Computed values

KFeAgF6 (space group C2) by r2SCAN meta-GGA -> net magnetization 0.44 μB per atom
zirconium tin sulfide ZrSnS4 (space group C2/c) by rev-vdW-DF2 -> average electron effective mass 0.70 m_0
chromium tin sulfide Cr4SnS8 (space group F-43m), (001) surface plane, 10.0 Å thick by TM -> net magnetization 0.92 μB per atom
PbGeI4 (space group C2/m), two-dimensional (2D) nanosheet, 4-layer-thick film by HSE06 hybrid DFT (remark: doubtful: the result may have an error that comes from the set-up or the analysis) -> average electron effective mass 0.25 m_0
PtTiSTe3 (space group P3m1) by HSE06+D3(BJ) -> DOS within ~0.4 eV of E_F 0.379 states/eV per atom, spin polarization near the Fermi level 29.88 %, highest spin moment of any atom 0.143 μ_B
Ga6As5Sb (space group Pmm2), neutral Sb-on-As antisite (site 2 of 3), 24-atom cell by DFT (PBEsol) -> calculated E_LUMO − E_HOMO 0.081 eV
MgCoB (space group P4/nmm), neutral Mg vacancy, 24-atom cell, from the pure elements by SevenNet-0 (machine-learned potential) (remark: doubtful: it relaxed to a cell whose proportions differ from the given one's by over 8%) -> E_form 1.39 eV
cobalt phosphoselenide (CoPSe) (space group P2_1/c), (100) surface plane, 5.5 Å thick by DFT (PBEsol) -> surface energy σ 0.65 J m-2